Computed values

Calculations on MgZnSe2 in R3m with PET-MAD-S 1.6 (machine-learned potential) yield a lowest optical phonon at the zone centre (negative if imaginary) of 55.88 cm⁻¹.
Calculations on cubic silver oxide in Pn-3m with DFT-r2SCAN yield a lowest optical phonon at the zone centre (negative if imaginary) of 44.98 cm⁻¹.
Calculations on platinum disulfide in P-3m1 with GFN1-xTB (tight binding) yield a lowest optical phonon at the zone centre (negative if imaginary) of -233.7 cm⁻¹.
With DFT-PBE, we obtain for AuNaTe in P4/nmm a lowest optical phonon at the zone centre (negative if imaginary) of -38.25 cm⁻¹.
With DFT-PBE, we obtain for GdNaO₂ in I4₁/amd ((001) biaxial strain, ε = +1%) a lowest optical phonon at the zone centre (negative if imaginary) of 77.37 cm⁻¹.
Calculations on ScKO₂ in R-3m (uniaxially strained by -1.5% along [1-100]) with DFT (LDA) yield a lowest optical phonon at the zone centre (negative if imaginary) of 139.3 cm⁻¹.
Calculations on CaMg₂PBi in P3m1 ((11-20) biaxial strain, ε = +2.4%) with DFT-PBEsol yield a lowest optical phonon at the zone centre (negative if imaginary) of 95.81 cm⁻¹.
With PET-OMat-S (machine-learned potential), we obtain for LaLi₃ in Pm-3m a lowest optical phonon at the zone centre (negative if imaginary) of -47.22 cm⁻¹.